DFT results

Calculations on a zinc interstitial defect in Bi3SbTe6 (space group R-3m, #166) (an ordered alloy) with DD-RSH-CAM yield a distance between Zn and its nearest neighbor Te in the +2 charge state of 2.61 Å and a distance between Zn and its nearest neighbor Sb in the 0 charge state of 2.66 Å.